First-principles data

Crystal  Symmetry  Case  Functional  Remark  Acceptor ionization energy (0/−1) [eV]  (0/−1) defect level below the bottom of the conduction band [eV]
α-quartz GeO2  P3121  Mg on Ge's site, net spin 0 μB at charge 0 and 1 μB at charge -1, in a metastable form at charge -1  hybrid DFT (HSE06)  it has rearranged away from the named sites  5.32  0.27